{"compound": "Ga3AlN4", "space_group": "P3m1", "system": "(11-20) surface, 7.9 Å film", "method": "PET-OMat-S (machine-learned potential)", "γ_surf [J/m^2]": 1.81}
{"compound": "L12 ScIr3", "space_group": "Pm-3m", "method": "PET-MAD-S 1.6 (machine-learned potential)", "E_f [eV per atom]": -0.67}